Calculated properties

Ca(V₀.₆₂₅Al₀.₃₇₅)₂O₄ (space group Pnma), disordered solid solution; r2SCAN+U; ΔEf -3.01 eV per atom
ScMnFe (space group Imma), (001) face, a half layer of Mn termination above Sc; r2SCAN; local moment on the manganese atoms nearest the surface 4.10 μB; local moment on the iron atoms nearest the surface 2.27 μB